Simulation summary

When an ordered monolayer of the amine C4H11N (R-NH2 → RNH2*, R = butyl) on clean MgO(100) surface (3.79 molecules/nm², 1 per cell) is calculated with rev-vdW-DF2 (remark: not checked against measurements), the per-molecule reaction energy ΔE$_{r}$ (from the uncoated surface and gaseous reactant, ΔE$_{r}$ < 0 favorable) is -0.81 eV and the grafting energy per unit area from the vapour onto the ungrafted surface (negative = favourable) is -3.1 eV/nm².

When a Ta-for-Zr substitution in baddeleyite (zirconium(IV) oxide) (charge 0, spin 1/2, about C1 symmetry, nucleus: O with 1 Ta at 2.12 Å and 3 Zr at 2.16 to 2.27 Å, 2.12 Å from the atom with the most spin) is calculated with hybrid DFT (HSE06) (remark: the sign means little, as η is near 1), the nuclear quadrupole coupling constant of ¹⁷O is 1.10 MHz and the quadrupolar asymmetry parameter η$_{Q}$ is 0.97.

When GaSb (F-43m) with Cd on 6.25% of the Ga sites (1.1×10²¹ cm⁻³) (periodic array of neutral dopants, at the undoped r2SCAN+rVV10 lattice, no spin-orbit coupling) is calculated with DFT (r2SCAN) (remark: the same calculation in HSE06 missed its lab check), the increase in the optical gap ΔE$_{g}$,opt is 0.663 eV, the m*$_{opt}$ (holes) is 0.355 m_0 and the intraband plasma frequency is 2.07 eV.

We ran rev-vdW-DF2 on the band of the bend of CH bonded to two C and Ru (mixed with the C-C stretch of CH bonded to two C and Ru; the 3rd highest in wavenumber of 5 such; 2 modes per cell) at the reacting site before the step O-Ru(C5H5)* + H2O → O-Ru(OH)* + CpH (earlier: RuCp2 binds at O-H and loses Cp as CpH) on α-cristobalite SiO2(101) with 4.9 single silanols per nm² (1.6 nm² cell) (remark: such values missed their lab check in r2SCAN+rVV10) and found that its harmonic vibrational frequency (intensity-weighted average) is 1025 cm⁻¹.